Computed values

trigonal GaAl2P3 (gallium aluminum phosphide) (space group P3m1) by r²SCAN (remark: without LO-TO splitting) => top zone-centre optical mode 451 1/cm
tetragonal Y2ScInN4 (yttrium scandium indium nitride) (space group I-4m2), +4.5% biaxial strain in the (001) plane, other dimensions held by GGA-PBE => theoretical band gap 0.87 eV
MgCdSn2O4 (space group P4mm) by r2SCAN+rVV10 => electron band mass 0.40 m_e
NbTiSi2 (space group P-6m2) by SCAN => density of electronic states g(E) within roughly 0.2 eV on either side of the Fermi level 0.410 states/eV per atom, average Fermi velocity 6.485 10⁵ m/s
Sc2Se2Te, two-dimensional (2D) nanosheet by GGA-PBE (remark: doubtful) => ionization energy 5.47 eV
trigonal ScGaN2 (scandium gallium nitride) (space group P3m1) by optB88-vdW => mean atomic volume 13.2 Å³/atom
monoclinic Sn3GeSi2N8 (space group Pm) by SevenNet-0 (machine-learned potential) => formation energy per atom -0.20 eV/atom
orthorhombic Pd12Sn3Sb (palladium tin antimonide) (space group Pmm2) by PET-OMat-S (machine-learned potential) => formation energy per atom -0.47 eV/atom
monoclinic Au3CuSn4 intermetallic (space group P2/m), -3% uniaxial strain along [001], other dimensions held by r²SCAN => mean nearest-neighbor separation 2.727 Å, shortest Sn–neighbor distance in the first coordination shell 2.724 Å, distance from tin to the furthest atom in its first coordination sphere 2.938 Å
Li3Co4O4F3 (space group I4/mmm), +1% biaxial strain in the (001) plane by GGA-PBE => lattice strain perpendicular to the (001) planes -0.928 %
RuFe2Pd (space group P4/mmm) by GGA-PBEsol (remark: doubtful) => density of electronic states g(E) within roughly 0.4 eV on either side of the Fermi level 1.241 states/eV per atom, largest atomic spin magnetic moment 2.849 Bohr magnetons
Ag2CO3 (space group P21/m), +4.5% biaxial strain in the (100) plane by r²SCAN => lowest q = 0 optical phonon frequency ν_opt (minus sign if imaginary) 22.55 1/cm
rhombohedral RbGeI3 (space group R3m), -3% biaxial strain in the (10-10) plane by GGA-PBEsol (remark: doubtful: the k-mesh, or the interpolation on it, may be too coarse) => mean nearest-neighbor separation 3.076 Å, shortest I–neighbor distance in the first coordination shell 2.844 Å, distance from iodine to the furthest atom in its first coordination sphere 2.940 Å
cubic MnCoS (manganese cobalt sulfide) (space group F-43m) by revPBE => total magnetic moment per atom 1.33 μB per atom
rhombohedral germanium(II) telluride, +2.4% uniaxial strain along [0001], other dimensions held by RPBE => theoretical minimum direct band gap 0.923 eV
tetragonal Ca2BiNbO6 (calcium bismuth niobium oxide) (space group I4/m) by GGA-PBEsol => formation energy per atom -2.48 eV/atom